DFT results

## adsorbed W2 cluster on the basal plane of monolayer 1T-HfS2, energetically preferred flat adsorption geometry
r2SCAN+rVV10 results
shortest W-W distance in the cluster: 2.30 Å
shortest distance to a surface S atom: 2.30 Å
Bader net charge on the supported cluster (positive = electron-deficient): 1.20 e
cluster net spin magnetic moment from Hirshfeld analysis: 0.0 μB
cluster–support adhesion energy, E_adh (gas-phase cluster fixed in the adsorbed geometry as reference, positive for binding): 4.42 eV

## a 6-atom W cluster on bare Si(100), with buckled dimers (p(2×2)), lowest flat-lying form
r2SCAN+rVV10 results
remark: an atom lies within the surface; the flat form isn't level
shortest W-W distance in the cluster: 2.35 Å
shortest distance to a surface Si atom: 2.42 Å
Bader net charge on the supported cluster (positive = electron-deficient): 1.39 e
cluster net spin magnetic moment from Hirshfeld analysis: 1.2 μB
cluster–support adhesion energy, E_adh (gas-phase cluster fixed in the adsorbed geometry as reference, positive for binding): 18.02 eV

## W cluster of 2 atoms on θ-TaN(0001) with the next N layer fully replaced by NH, energetically preferred flat adsorption geometry
DFT-PBEsol results
remark: an idealized termination
shortest W-W distance in the cluster: 2.46 Å
shortest distance to a surface N atom: 1.94 Å
Bader net charge on the supported cluster (positive = electron-deficient): 1.56 e
cluster net spin magnetic moment from Hirshfeld analysis: 1.0 μB
cluster–support adhesion energy, E_adh (gas-phase cluster fixed in the adsorbed geometry as reference, positive for binding): 6.81 eV

## adsorbed W2 cluster on the basal plane of monolayer 1T-PtSe2, energetically preferred flat adsorption geometry
r2SCAN+rVV10 results
remark: the flat form isn't level
shortest W-W distance in the cluster: 2.26 Å
shortest distance to a surface Se atom: 2.41 Å
Bader net charge on the supported cluster (positive = electron-deficient): 1.06 e
cluster net spin magnetic moment from Hirshfeld analysis: 0.6 μB
cluster–support adhesion energy, E_adh (gas-phase cluster fixed in the adsorbed geometry as reference, positive for binding): 3.22 eV

## cluster of 4 W atoms on the bare AlN(10-10) surface, lowest-energy non-flat-lying structure
r2SCAN+rVV10 results
shortest W-W distance in the cluster: 2.19 Å
shortest distance to a surface N atom: 2.06 Å
Bader net charge on the supported cluster (positive = electron-deficient): -0.05 e
cluster net spin magnetic moment from Hirshfeld analysis: 0.0 μB
cluster–support adhesion energy, E_adh (gas-phase cluster fixed in the adsorbed geometry as reference, positive for binding): 7.83 eV

## a 5-atom W cluster on Ti(0001), lowest flat-lying form
DFT-PBEsol results
remark: the program warned about an electronic state; the slab's magnetism may be an artefact
shortest W-W distance in the cluster: 2.47 Å
shortest distance to a surface Ti atom: 2.39 Å
cluster net spin magnetic moment from Hirshfeld analysis: 0.0 μB
cluster–support adhesion energy, E_adh (gas-phase cluster fixed in the adsorbed geometry as reference, positive for binding): 20.65 eV

## W_4 cluster on the clean α-Al2O3(0001) surface, energetically preferred flat adsorption geometry
r2SCAN+rVV10 results
remark: the flat form isn't level
shortest W-W distance in the cluster: 2.35 Å
shortest distance to a surface O atom: 2.23 Å
Bader net charge on the supported cluster (positive = electron-deficient): 0.36 e
cluster net spin magnetic moment from Hirshfeld analysis: 0.3 μB
cluster–support adhesion energy, E_adh (gas-phase cluster fixed in the adsorbed geometry as reference, positive for binding): 6.54 eV

## W 4-atom cluster supported on TiN(111) with a complete O layer occupying the next layer of N sites, energetically preferred flat adsorption geometry
r2SCAN+rVV10 results
remark: an idealized termination
shortest W-W distance in the cluster: 2.35 Å
shortest distance to a surface O atom: 1.98 Å
Bader net charge on the supported cluster (positive = electron-deficient): 2.14 e
cluster net spin magnetic moment from Hirshfeld analysis: 0.9 μB
cluster–support adhesion energy, E_adh (gas-phase cluster fixed in the adsorbed geometry as reference, positive for binding): 6.85 eV

## W_4 cluster on monolayer MoTe2, energetically preferred flat adsorption geometry
r2SCAN+rVV10 results
shortest W-W distance in the cluster: 2.32 Å
shortest distance to a surface Te atom: 2.66 Å
Bader net charge on the supported cluster (positive = electron-deficient): 0.61 e
cluster net spin magnetic moment from Hirshfeld analysis: 0.8 μB
cluster–support adhesion energy, E_adh (gas-phase cluster fixed in the adsorbed geometry as reference, positive for binding): 3.53 eV

## cluster of 2 W atoms on the bare GaAs(110) surface, lowest energy found, reactions with the surface allowed
r2SCAN+rVV10 results
remark: it reacts with the surface, and a lower structure may well be missing
shortest W-W distance in the cluster: 2.50 Å
shortest distance to a surface As atom: 2.40 Å
Bader net charge on the supported cluster (positive = electron-deficient): 1.18 e
cluster net spin magnetic moment from Hirshfeld analysis: 0.0 μB
cluster–support adhesion energy, E_adh (gas-phase cluster fixed in the adsorbed geometry as reference, positive for binding): 8.21 eV

## cluster of 5 W atoms on the bare TaC(100) surface, energetically preferred flat adsorption geometry
r2SCAN+rVV10 results
shortest W-W distance in the cluster: 2.45 Å
shortest distance to a surface C atom: 1.97 Å
Bader net charge on the supported cluster (positive = electron-deficient): 0.61 e
cluster net spin magnetic moment from Hirshfeld analysis: 1.6 μB
cluster–support adhesion energy, E_adh (gas-phase cluster fixed in the adsorbed geometry as reference, positive for binding): 17.88 eV

## W6/Ru(0001), lowest-energy non-flat-lying structure
r2SCAN+rVV10 results
shortest W-W distance in the cluster: 2.43 Å
shortest distance to a surface Ru atom: 2.37 Å
Bader net charge on the supported cluster (positive = electron-deficient): 1.73 e
cluster net spin magnetic moment from Hirshfeld analysis: 0.0 μB
cluster–support adhesion energy, E_adh (gas-phase cluster fixed in the adsorbed geometry as reference, positive for binding): 21.18 eV

## W_6 on clean monoclinic HfO2(-111), lowest-energy non-flat-lying structure
r2SCAN+rVV10 results
shortest W-W distance in the cluster: 2.33 Å
shortest distance to a surface O atom: 2.08 Å
Bader net charge on the supported cluster (positive = electron-deficient): 0.91 e
cluster net spin magnetic moment from Hirshfeld analysis: 1.6 μB
cluster–support adhesion energy, E_adh (gas-phase cluster fixed in the adsorbed geometry as reference, positive for binding): 9.09 eV

## W_n cluster (n = 5) on a clean wurtzite ZnO(10-10) slab, lowest-energy non-flat-lying structure
r2SCAN+rVV10 results
shortest W-W distance in the cluster: 2.32 Å
shortest distance to a surface O atom: 2.02 Å
Bader net charge on the supported cluster (positive = electron-deficient): 1.63 e
cluster net spin magnetic moment from Hirshfeld analysis: 0.0 μB
cluster–support adhesion energy, E_adh (gas-phase cluster fixed in the adsorbed geometry as reference, positive for binding): 8.23 eV

## W_2 cluster on the clean α-MoO3(010) surface, lowest-energy non-flat-lying structure
r2SCAN+rVV10 results
shortest W-W distance in the cluster: 2.26 Å
shortest distance to a surface O atom: 1.99 Å
Bader net charge on the supported cluster (positive = electron-deficient): 2.04 e
cluster net spin magnetic moment from Hirshfeld analysis: 2.8 μB
cluster–support adhesion energy, E_adh (gas-phase cluster fixed in the adsorbed geometry as reference, positive for binding): 6.32 eV

## W_2 on α-cristobalite SiO2(101) with 4.9 F/nm², energetically preferred flat adsorption geometry
r2SCAN+rVV10 results
remark: the flat form isn't level
shortest W-W distance in the cluster: 2.11 Å
shortest distance to a surface F atom: 2.13 Å
Bader net charge on the supported cluster (positive = electron-deficient): 0.70 e
cluster net spin magnetic moment from Hirshfeld analysis: 0.0 μB
cluster–support adhesion energy, E_adh (gas-phase cluster fixed in the adsorbed geometry as reference, positive for binding): 1.04 eV

## W_5 on clean β-Si3N4(0001), energetically preferred flat adsorption geometry
r2SCAN+rVV10 results
remark: the surface is metastable, as it has a lower form; the flat form isn't level
shortest W-W distance in the cluster: 2.33 Å
shortest distance to a surface N atom: 1.93 Å
Bader net charge on the supported cluster (positive = electron-deficient): 3.20 e
cluster net spin magnetic moment from Hirshfeld analysis: 1.7 μB
cluster–support adhesion energy, E_adh (gas-phase cluster fixed in the adsorbed geometry as reference, positive for binding): 19.24 eV

## W4/Ag(111), lowest-energy non-flat-lying structure
r2SCAN+rVV10 results
shortest W-W distance in the cluster: 2.40 Å
shortest distance to a surface Ag atom: 2.76 Å
Bader net charge on the supported cluster (positive = electron-deficient): 0.95 e
cluster net spin magnetic moment from Hirshfeld analysis: 0.0 μB
cluster–support adhesion energy, E_adh (gas-phase cluster fixed in the adsorbed geometry as reference, positive for binding): 6.53 eV

## a 5-atom W cluster on Rh(111), lowest heaped or upright form
DFT-PBEsol results
shortest W-W distance in the cluster: 2.42 Å
shortest distance to a surface Rh atom: 2.43 Å
Bader net charge on the supported cluster (positive = electron-deficient): 1.84 e
cluster net spin magnetic moment from Hirshfeld analysis: 0.0 μB
cluster–support adhesion energy, E_adh (gas-phase cluster fixed in the adsorbed geometry as reference, positive for binding): 16.23 eV

## W_4 cluster on monolayer MoSe2, lowest-energy non-flat-lying structure
r2SCAN+rVV10 results
shortest W-W distance in the cluster: 2.28 Å
shortest distance to a surface Se atom: 2.42 Å
Bader net charge on the supported cluster (positive = electron-deficient): 1.24 e
cluster net spin magnetic moment from Hirshfeld analysis: 0.0 μB
cluster–support adhesion energy, E_adh (gas-phase cluster fixed in the adsorbed geometry as reference, positive for binding): 4.76 eV

## W_3 on clean β-Mo2N(001), energetically preferred flat adsorption geometry
DFT-PBEsol results
shortest W-W distance in the cluster: 2.52 Å
shortest distance to a surface N atom: 1.95 Å
Bader net charge on the supported cluster (positive = electron-deficient): 0.05 e
cluster net spin magnetic moment from Hirshfeld analysis: 0.0 μB
cluster–support adhesion energy, E_adh (gas-phase cluster fixed in the adsorbed geometry as reference, positive for binding): 13.46 eV

## a 3-atom W cluster on monolayer MoS2, lowest heaped or upright form
r2SCAN+rVV10 results
shortest W-W distance in the cluster: 2.37 Å
shortest distance to a surface S atom: 2.25 Å
Bader net charge on the supported cluster (positive = electron-deficient): 1.58 e
cluster net spin magnetic moment from Hirshfeld analysis: 0.2 μB
cluster–support adhesion energy, E_adh (gas-phase cluster fixed in the adsorbed geometry as reference, positive for binding): 4.52 eV

## W_5 cluster on monolayer WS2, lowest-energy non-flat-lying structure
r2SCAN+rVV10 results
shortest W-W distance in the cluster: 2.34 Å
shortest distance to a surface S atom: 2.39 Å
Bader net charge on the supported cluster (positive = electron-deficient): 1.39 e
cluster net spin magnetic moment from Hirshfeld analysis: 1.5 μB
cluster–support adhesion energy, E_adh (gas-phase cluster fixed in the adsorbed geometry as reference, positive for binding): 4.15 eV

## W3/Mo(110), energetically preferred flat adsorption geometry
r2SCAN+rVV10 results
shortest W-W distance in the cluster: 2.60 Å
shortest distance to a surface Mo atom: 2.42 Å
Bader net charge on the supported cluster (positive = electron-deficient): -0.52 e
cluster net spin magnetic moment from Hirshfeld analysis: 0.0 μB
cluster–support adhesion energy, E_adh (gas-phase cluster fixed in the adsorbed geometry as reference, positive for binding): 15.43 eV

## cluster of 4 W atoms on the bare TiC(100) surface, lowest-energy non-flat-lying structure
r2SCAN+rVV10 results
shortest W-W distance in the cluster: 2.40 Å
shortest distance to a surface C atom: 1.95 Å
Bader net charge on the supported cluster (positive = electron-deficient): 0.85 e
cluster net spin magnetic moment from Hirshfeld analysis: 0.9 μB
cluster–support adhesion energy, E_adh (gas-phase cluster fixed in the adsorbed geometry as reference, positive for binding): 9.43 eV

## a 6-atom W cluster on Cu(100), lowest flat-lying form
r2SCAN+rVV10 results
shortest W-W distance in the cluster: 2.29 Å
shortest distance to a surface Cu atom: 2.54 Å
Bader net charge on the supported cluster (positive = electron-deficient): 0.89 e
cluster net spin magnetic moment from Hirshfeld analysis: 0.2 μB
cluster–support adhesion energy, E_adh (gas-phase cluster fixed in the adsorbed geometry as reference, positive for binding): 15.26 eV

## cluster of 3 W atoms on the bare GaN(10-10) surface, lowest-energy non-flat-lying structure
r2SCAN+rVV10 results
shortest W-W distance in the cluster: 2.30 Å
shortest distance to a surface N atom: 2.10 Å
Bader net charge on the supported cluster (positive = electron-deficient): 0.98 e
cluster net spin magnetic moment from Hirshfeld analysis: 0.0 μB
cluster–support adhesion energy, E_adh (gas-phase cluster fixed in the adsorbed geometry as reference, positive for binding): 6.75 eV

## a 2-atom W cluster on W(110), with half a layer of O in threefold hollows (2×1), lowest form found, including any reaction with the surface
r2SCAN+rVV10 results
remark: it reacts with the surface, and a lower structure may well be missing
shortest W-W distance in the cluster: 2.83 Å
shortest distance to a surface O atom: 1.83 Å
Bader net charge on the supported cluster (positive = electron-deficient): 2.09 e
cluster net spin magnetic moment from Hirshfeld analysis: 0.0 μB
cluster–support adhesion energy, E_adh (gas-phase cluster fixed in the adsorbed geometry as reference, positive for binding): 11.29 eV